Computed values

According to HSE06, O vacancy in Ca3Al2O6 [I4/mmm] (site 8g at 0 0.5 0.08) has a (1+/2+) CTL above the VBM of 2.92 eV, a (1+/2+) CTL below the CBM of 1.29 eV, a (0/1+) CTL above the VBM of 3.04 eV, a (0/1+) CTL below the CBM of 1.17 eV, a (1-/0) CTL above the VBM of 3.61 eV and a (1-/0) CTL below the CBM of 0.59 eV. At the HSE06 level, a Mg-site vacancy in CaMgAsO4F [C2/c] shows a (1+/2+) CTL above the VBM of 1.51 eV, a (1+/2+) CTL below the CBM of 4.80 eV, a (0/1+) CTL above the VBM of 1.60 eV, a (0/1+) CTL below the CBM of 4.71 eV, a (2-/0) CTL above the VBM of 1.81 eV and a (2-/0) CTL below the CBM of 4.51 eV. At the HSE06 level, substitutional C on the O site in Ti4Ag2O9 [C2/m] (site 4i at 0.48 0 0.14) shows a (2+/4+) CTL above the VBM of 1.50 eV, a (2+/4+) CTL below the CBM of 1.67 eV, a (2-/1-) CTL above the VBM of 2.04 eV and a (2-/1-) CTL below the CBM of 1.13 eV. At the r²SCAN with HSE06 band edges level, substitutional N on the O site in SnTiO4 [Cm] (site 2a at 0.79 0 0.45) shows a (1-/0) CTL above the VBM of 1.77 eV and a (1-/0) CTL below the CBM of 1.90 eV.